[r²SCAN] Rh8GeSb2 [Immm]: absorption of a small sphere in water (400 to 700 nm) = 11 μm²/μm³, absorption of a small sphere in water (700 to 1350 nm) = 2.4 μm²/μm³